DFT results

## Ir5Al3 in Cmmm
DFT-r2SCAN results
density: 15.61 g/cc
mean distance to the closest neighbouring atom: 2.591 angstrom
cell length a: 6.859 angstrom
cell parameter along the b axis: 8.097 angstrom
lattice parameter c: 3.991 angstrom
average distance from the Ir site to its first coordination shell: 2.724 angstrom

## SiGe₄C in P3m1, trigonal, +1.5% strain applied along the [11̄00] axis
DFT (LDA) results
V/N: 18.0 Å³ per atom

## Ca₃W₂N₆ in I4/mmm, tetragonal, -3.6% biaxial (001) strain at constant perpendicular cell length
DFT-r2SCAN results
mean distance to the closest neighbouring atom: 2.009 angstrom
shortest center-to-vertex distance in the W coordination polyhedron: 1.817 angstrom
longest W–neighbour distance in the first coordination sphere: 1.928 angstrom

## MgCd₂ZnSe₄ in Amm2, orthorhombic
DFT-PBEsol results
V/N: 26.1 Å³ per atom

## Zr4Ta4AgAu3 in I4mm
DFT-r2SCAN results
density of states within about 0.4 eV of the Fermi energy: 0.792 states/eV per atom
maximum zone-centre phonon frequency ω_max of the modelled cell: 197.1 cm^-1
ΔE_mix vs. P4/nmm ZrTaAg and P4/nmm ZrTaAu: -3.536 meV atom⁻¹

## Sc₂Co₃Ga in R3̄m, rhombohedral, +1% [11̄00] uniaxial strain, lateral dimensions fixed
DFT-PBEsol results
density of states within about 0.2 eV of the Fermi energy: 1.217 states/eV per atom
elastic strain energy: 1.092 meV atom⁻¹
uniaxial stress σ (positive in tension): 2.522 GPa

## K₂NaBi in P6₃/mmc, hexagonal
DFT-PBEsol results
Hill-averaged shear modulus G_H: 8.84 GPa
Young's modulus (Voigt–Reuss–Hill average): 21.80 GPa
elastic stiffness coefficient c11: 28.50 GPa
elastic stiffness coefficient c12: 8.96 GPa
elastic stiffness coefficient c13: 5.81 GPa
elastic stiffness coefficient c33: 25.05 GPa

## hexagonal Pd₂Ge in P6̄2m, hexagonal, -3% biaxial (0001) strain at constant perpendicular cell length
DFT-r2SCAN results
mean distance to the closest neighbouring atom: 2.470 angstrom
shortest center-to-vertex distance in the Pd coordination polyhedron: 2.414 angstrom
longest Pd–neighbour distance in the first coordination sphere: 2.864 angstrom